First-principles data

r²SCAN run on monoclinic KAlSe2 (potassium aluminum selenide) [C2] finished: average distance between Se and its 2 nearest neighbours = 2.391 Å